{"formula": "amorphous In-Ga-Zn oxide (In:Ga:Zn = 4:1:1)", "case": "Ga atom (bonded to 5 O; to 4 O without the defect; 2.29 Å from the defect) at interstitial H (charge +1; as a hydroxyl; nearest metals Ga at 2.3 Å, Ga at 2.6 Å, In at 2.7 Å, Zn at 3.2 Å and In at 3.2 Å)", "xc": "r²SCAN", "remark": "not checked against measurements; a learned potential made the glass; without the cell's charged background, about 0.2 eV higher per unit of positive charge; with the core hole its sign may differ", "initial-state Ga 1s binding-energy shift (relative to its element's mean in the defect-free film) [eV]": -0.04, "initial-state Ga 1s binding-energy shift (relative to the same atom without the defect) [eV]": 0.17}
{"formula": "a-SiOCN (11 at.% H, Si₄₀O₄₀N₁₈C₁₀H₁₄ supercell)", "case": "reaction Si-N + CH3OH → Si-OCH3 + H-N of one molecule with one Si-N bond, Si–N scission at a site chosen as representative, 1.78 Å bond, target Si bound to 1 O, 2 N and 1 C, leaving-group N shared by 3 Si with its other bonds at 109° and 126° to the cleaved one", "xc": "r2SCAN+rVV10", "remark": "the glass is a bond-switching model", "computed gap of the cell at Γ (before the molecule comes) [eV]": 4.34, "computed gap of the cell at Γ (with the molecule beside it, before it reacts) [eV]": 4.39}
{"formula": "clean NiSi(010) surface (indexed in Pnma with b as the shortest axis)", "case": "Cl atom (in Cl4W; bonded to W, and to Ni of the surface; Cl-W 2.31 Å, Cl-surface Ni 2.29 Å) of reacted WCl5 (split into Cl4W (on Ni and Si) and Cl (on Si)), at a coverage of 0.89/nm²", "xc": "r2SCAN ΔSCF on r2SCAN+rVV10 geometries", "remark": "not checked against measurements; the thin slab distorts; the surface is metastable, as it has a lower form; other products may be lower", "core-level Cl 2p3/2 binding-energy shift (relative to Cl bonded to H in gaseous HCl, after adding the adsorbate-free surface's work function) [eV]": -3.59, "initial-state part of the Cl 2p3/2 shift (relative to Cl bonded to H in gaseous HCl, after adding the adsorbate-free surface's work function) [eV]": 0.49, "final-state (screening) part of the Cl 2p3/2 shift (relative to Cl bonded to H in gaseous HCl, after adding the adsorbate-free surface's work function) [eV]": -4.08}
{"formula": "MoBr₄* → MoBr₃* + Br* on Mo(110) already carrying 10.7 × 10¹⁴ CO/cm²", "case": "supercell area of 1.12 nm²", "xc": "harmonic transition-state theory on RPBE//rev-vdW-DF2", "remark": "it may split as it lands; a ligand has nearly left the adsorbed molecule; may be too fast, as any rise to the separated fragments isn't counted; the reactant is unbound in this method, so this means little", "log10 of the forward rate constant in s⁻¹ (200 °C)": 8.5, "log10 of the forward rate constant in s⁻¹ (300 °C)": 9.2, "log10 of the forward rate constant in s⁻¹ (400 °C)": 9.6}
{"formula": "Ti₂N (dititanium nitride)", "sg": "P4₂/mnm", "case": "vacancy-assisted Cr migration, substituting for Ti, as a complex with a vacant Ti site", "xc": "optB86b-vdW on r2SCAN geometries", "remark": "not checked against measurements", "solute-vacancy binding energy (positive if they attract) [eV]": 0.25}
{"formula": "a-InGaZnO (In:Ga:Zn = 2:3:1)", "case": "Ga atom (bonded to 5 O; 3.10 Å from the defect) at an O vacancy holding one H (charge +1; as H on metal; the missing O was bonded to 2 In and 2 Ga; nearest metals In at 2.1 Å, Ga at 2.2 Å, Ga at 2.4 Å, In at 2.5 Å and Zn at 2.9 Å)", "xc": "LAK on r2SCAN geometries", "remark": "such values missed their lab check; a learned potential made the glass; the sign means little, as η is near 1", "quadrupole coupling C_Q of ⁷¹Ga [MHz]": 13.4}
{"formula": "H/Ru(0001) (1 ML, fcc hollow)", "case": "C atom (in a molecule with no bond to the surface; bonded to N and 2 C) of intact adsorbed aniline, at a coverage of 0.99/nm²", "xc": "r2SCAN ΔSCF on r2SCAN+rVV10 geometries", "remark": "not checked against measurements", "initial-state part of the C 1s shift (relative to C bonded to N and 2 C in gaseous aniline, after adding the adsorbate-free surface's work function) [eV]": 0.79}
{"formula": "the gas-phase reaction CH2CHNCCH2 → CH2CNH + C2H2", "xc": "transition-state theory on ωB97M(2)//PBE0-D3(BJ) with Lindemann falloff", "remark": "the same calculation in ωB97M-V missed its lab check on main-group rates", "log10 of the rate constant in s⁻¹ (300 °C, in 100 Pa of N2)": -18.9}
{"formula": "ZnF2(110)", "case": "ligand transfer F* + GeCl4 → Cl* + GeFCl3, which hands Cl to a top Zn atom (originally bonded to 5 F), 1.65 nm² cell", "xc": "rev-vdW-DF2//r2SCAN+rVV10", "remark": "not checked against measurements", "adsorption energy before reaction (negative if bound) [eV]": -0.64, "reaction energy (from the separated reactants to the separated products) [eV]": 0.02, "reaction energy (from the separated reactants to the adsorbed products, before desorption) [eV]": -0.32, "desorption energy of the gaseous product [eV]": 0.34, "reaction energy (from the separated reactants to the separated products, in the surface's lowest form found) [eV]": -0.17}
{"formula": "h-boron nitride", "sg": "P6₃/mmc", "case": "complex formed by a C substitutional on B and a N vacancy defect, charge state -1, total spin S = 1/2, near-C1 symmetry, experimental lattice constants", "xc": "DD-PBE0 on HSE06 geometries", "remark": "this charge is never the stable one", "net spin on all the B atoms [electrons]": 0.18, "net spin on all the C atoms [electrons]": 0.63, "net spin on all the N atoms [electrons]": 0.18}
{"formula": "a bilayer of H-MoSTe (S-Mo-Te from the bottom) on H-MoSTe (Te-Mo-S from the bottom) in AbA BcB stacking", "case": "sites lettered from the bottom, anions in capitals", "xc": "LDA", "remark": "not checked against measurements; rough, as the gap is nearly or fully closed", "valence band maximum relative to the vacuum above [eV]": -3.767, "conduction band minimum relative to the vacuum above [eV]": -3.716}
{"formula": "WOCl₄ + GeH₄ → WH(O)Cl₃ + GeH₃Cl (gas-phase ligand exchange)", "xc": "transition-state theory with Eckart tunneling on r2SCAN-D4//ωB97X-D3(BJ)", "remark": "not checked against measurements; part of the path wasn't followed, so the barrier may be higher", "log10 of the rate constant in cm³ molecule⁻¹ s⁻¹ (100 °C, high-pressure limit)": -27.4, "log10 of the rate constant in cm³ molecule⁻¹ s⁻¹ (200 °C, high-pressure limit)": -24.4, "log10 of the rate constant in cm³ molecule⁻¹ s⁻¹ (300 °C, high-pressure limit)": -22.4, "log10 of the rate constant in cm³ molecule⁻¹ s⁻¹ (400 °C, high-pressure limit)": -21.0}
{"formula": "bare Cu(111)", "case": "surface Cu atom (bonded to 9 Cu, and to 2 Co of the adsorbate; level with the adsorbate-free surface's top heavy atom) beside intact adsorbed Co2(CO)8, coverage 1.14 per nm²", "xc": "PBEsol ΔSCF on r2SCAN+rVV10 geometries", "remark": "its lab check passed, but had no case like this; at best metastable, as a reacted form is lower", "core-level Cu 2p3/2 binding energy (from the Fermi level, calibrated to one measured line) [eV]": 932.74, "core-level Cu 2p3/2 binding-energy shift (relative to the substrate's own line) [eV]": -0.07}
{"formula": "SiH₂(CH₃)(N(CH₃)₂)(g) + H₂(g) → SiH₃N(CH₃)₂(g) + CH₄(g)", "xc": "CCSD(T)//ωB97X-D3(BJ)", "remark": "the same calculation in ωB97M-V missed its lab check on activation energies", "activation enthalpy at 298 K (from separated reactants, singlet path) [kJ/mol]": 277.5}
{"formula": "the gas-phase protolysis TaH2(CH3)Cl2 + H2 → TaH3Cl2 + CH4", "xc": "transition-state theory with Eckart tunneling on PBE0-D3(BJ)//ωB97X-D3(BJ)", "remark": "the same calculation in ωB97M-V missed its lab check on rates", "log10 of the rate constant in cm³ molecule⁻¹ s⁻¹ (100 °C, high-pressure limit)": -20.5, "log10 of the rate constant in cm³ molecule⁻¹ s⁻¹ (200 °C, high-pressure limit)": -18.7, "log10 of the rate constant in cm³ molecule⁻¹ s⁻¹ (300 °C, high-pressure limit)": -17.6, "log10 of the rate constant in cm³ molecule⁻¹ s⁻¹ (400 °C, high-pressure limit)": -16.8}
{"formula": "migration of Ni along a Σ3 [11̄0](112) symmetric tilt grain boundary in fcc-Al", "xc": "r²SCAN", "remark": "this method missed its lab check; may depend on the cell's width", "migration barrier of the Ni interstitial or interstitialcy (along [11-1]) [eV]": 1.59}